DFT results

Fe2Ti3Sb(PO4)6 (P1); r²SCAN+U; mean Fe Bader volume 11.1 Å³; mean Ti Bader volume 7.4 Å³; mean Sb Bader volume 16.0 Å³; mean P Bader volume 2.8 Å³; mean O Bader volume 15.2 Å³
Ba3Sr4Ag4 (Immm); DFT-r2SCAN; mean Ba Bader volume 36.0 Å³; mean Sr Bader volume 29.6 Å³; mean Ag Bader volume 52.0 Å³
La2Zn3Ga4Al (P-4m2); DFT-r2SCAN; mean La Bader volume 22.9 Å³; mean Zn Bader volume 17.4 Å³; mean Ga Bader volume 21.4 Å³; mean Al Bader volume 12.8 Å³
MoMnNi6 (P4/mmm); DFT-r2SCAN; mean Mo Bader volume 12.7 Å³; mean Mn Bader volume 10.3 Å³; mean Ni Bader volume 11.4 Å³
Fr3OI (P63/mmc); r²SCAN+rVV10; mean Fr Bader volume 43.1 Å³; mean O Bader volume 17.8 Å³; mean I Bader volume 59.5 Å³
La2AlGe (Amm2); DFT-r2SCAN; mean La Bader volume 27.0 Å³; mean Al Bader volume 25.0 Å³; mean Ge Bader volume 33.9 Å³
NiMnSnSe3 (P21/m); r²SCAN+rVV10; mean Ni Bader volume 13.3 Å³; mean Mn Bader volume 12.1 Å³; mean Sn Bader volume 21.2 Å³; mean Se Bader volume 28.1 Å³
Hf3Cu4Zn2 (C2/m); DFT-r2SCAN; mean Hf Bader volume 14.6 Å³; mean Cu Bader volume 15.7 Å³; mean Zn Bader volume 15.5 Å³
LaGa4Am3O12 (Pm); DFT-r2SCAN; mean La Bader volume 16.9 Å³; mean Ga Bader volume 6.7 Å³; mean Am Bader volume 16.7 Å³; mean O Bader volume 11.5 Å³
Sr2PdSn6 (Amm2); DFT-r2SCAN; mean Sr Bader volume 20.5 Å³; mean Pd Bader volume 24.2 Å³; mean Sn Bader volume 32.5 Å³
Ca2RhCu (P21/m); DFT-r2SCAN; mean Ca Bader volume 15.3 Å³; mean Rh Bader volume 34.1 Å³; mean Cu Bader volume 26.2 Å³
Ca3Pd3Pt (Cmcm); DFT-r2SCAN; mean Ca Bader volume 14.3 Å³; mean Pd Bader volume 26.9 Å³; mean Pt Bader volume 28.6 Å³